DFT-PBEsol run on RhPdZnAl (space group P4mm), at p = 3 GPa finished: density of states within about 0.2 eV of the Fermi level = 0.296 states/eV per atom, mean Fermi velocity = 6.050 10⁵ m/s